amorphous In-Zn oxide (In:Zn = 2:1), O atom (neighbours In at 2.07 Å (which has 5 O), In at 2.12 Å (5 O), In at 2.16 Å (5 O)), defect-free, quenched sample 7, 1 eV broadening, energy scale calibrated to ZnO's measured peak by r2SCAN with a full core hole (remark: not checked against measurements; a learned potential made the glass) => peak absorption cross section at the oxygen K edge (1st peak out of 4) 0.99 Mb, cross section at the 2nd of 4 maxima in the O K-edge NEXAFS 0.86 Mb, σ_abs at the 3rd of 4 O K-edge peaks 0.79 Mb, O K-edge XAS intensity at the top of peak 4 of 4 (as a cross section) 0.37 Mb
gallium zinc oxide (amorphous, 1 Ga per 5 Zn), O atom (neighbours Ga at 1.83 Å (which has 4 O), Ga at 1.84 Å (4 O), Zn at 1.96 Å (4 O)), defect-free, melt-quenched sample 4, broadened by 1 eV, energy scale aligned to the experimental peak of ZnO by r2SCAN with half a core hole (remark: not checked against measurements; a learned potential made the glass) => peak absorption cross section at the oxygen K edge (1st peak out of 2) 0.64 Mb, cross section at the 2nd of 2 maxima in the O K-edge NEXAFS 1.58 Mb
indium gallium oxide (amorphous, 1 In per 5 Ga), O atom (of a hydroxyl; neighbours Ga at 1.90 Å (which has 4 O), Ga at 2.06 Å (5 O); H at 0.977 Å; 0.98 Å from the defect) at interstitial H (charge +1; as a hydroxyl; nearest metals Ga at 2.4 Å, Ga at 2.6 Å, Ga at 2.9 Å, Ga at 2.9 Å and In at 3.1 Å), 1 eV broadening, energies calibrated against the measured ZnO peak by r2SCAN with a full core hole (remark: not checked against measurements; a learned potential made the glass; includes a lasting rearrangement of the glass) => absorption cross-section at the only O K-edge peak 1.47 Mb
indium zinc oxide (amorphous, 1 In per 5 Zn), O atom (neighbours Zn at 1.96 Å (which has 4 O), Zn at 1.96 Å (4 O), Zn at 2.00 Å (4 O), Zn at 2.08 Å (5 O)), defect-free, melt-quenched sample 5, broadened by 1 eV, energy scale aligned to the experimental peak of ZnO by LAK with a full core hole on r2SCAN geometries (remark: not checked against measurements; a learned potential made the glass) => peak absorption cross section at the oxygen K edge (1st peak out of 2) 1.22 Mb, cross section at the 2nd of 2 maxima in the O K-edge NEXAFS 0.47 Mb
amorphous In-Zn oxide (In:Zn = 5:1), O atom (neighbours In at 2.08 Å (which has 5 O), In at 2.12 Å (5 O), In at 2.15 Å (6 O); 3.88 Å from the defect) at an O vacancy (charge 0; the missing O was bonded to 3 In; nearest metals In at 1.6 Å, In at 1.7 Å, In at 2.0 Å and In at 3.8 Å), 1 eV broadening, energy scale calibrated to ZnO's measured peak by r2SCAN with half a core hole (remark: not checked against measurements; a learned potential made the glass) => peak absorption cross section at the oxygen K edge (1st peak out of 4) 0.87 Mb, cross section at the 2nd of 4 maxima in the O K-edge NEXAFS 0.85 Mb, σ_abs at the 3rd of 4 O K-edge peaks 0.92 Mb, O K-edge XAS intensity at the top of peak 4 of 4 (as a cross section) 0.52 Mb
a-InGaZnO (In:Ga:Zn = 2:3:1), O atom (neighbours Ga at 1.88 Å (which has 5 O), Ga at 1.97 Å (5 O), In at 2.14 Å (6 O), In at 2.26 Å (6 O)), defect-free, melt-quenched sample 3, broadened by 1 eV, energy scale aligned to the experimental peak of ZnO by r2SCAN with half a core hole (remark: not checked against measurements; a learned potential made the glass) => peak absorption cross section at the oxygen K edge (1st peak out of 4) 1.01 Mb, cross section at the 2nd of 4 maxima in the O K-edge NEXAFS 1.06 Mb, σ_abs at the 3rd of 4 O K-edge peaks 0.80 Mb, O K-edge XAS intensity at the top of peak 4 of 4 (as a cross section) 0.55 Mb
indium gallium oxide (amorphous, 2 In per 1 Ga), O atom (neighbours Ga at 1.87 Å (which has 4 O), In at 2.10 Å (6 O), In at 2.13 Å (6 O)), 1 eV broadening applied, energies calibrated with the experimental ZnO peak, for defect-free quenched realization 5 after reorganising to a lower-energy structure by r2SCAN with a full core hole (remark: not checked against measurements; a learned potential made the glass) => peak absorption cross section at the oxygen K edge (1st peak out of 4) 0.97 Mb, cross section at the 2nd of 4 maxima in the O K-edge NEXAFS 0.89 Mb, σ_abs at the 3rd of 4 O K-edge peaks 0.90 Mb, O K-edge XAS intensity at the top of peak 4 of 4 (as a cross section) 0.58 Mb
a-InGaZnO4 obtained at a quenching rate of 270 K ps⁻¹, O atom (neighbours Zn at 1.85 Å (which has 3 O), In at 2.03 Å (4 O), In at 2.22 Å (6 O); 3.19 Å from the defect) at an O vacancy (charge +2; the missing O was bonded to 2 In and 1 Zn; nearest metals Zn at 2.0 Å, In at 2.0 Å, In at 2.6 Å, Ga at 3.1 Å and Ga at 3.2 Å), 1 eV broadening, energies calibrated against the measured ZnO peak by r2SCAN with half a core hole (remark: not checked against measurements; a learned potential made the glass) => peak absorption cross section at the oxygen K edge (1st peak out of 3) 1.24 Mb, cross section at the 2nd of 3 maxima in the O K-edge NEXAFS 0.81 Mb, σ_abs at the 3rd of 3 O K-edge peaks 0.63 Mb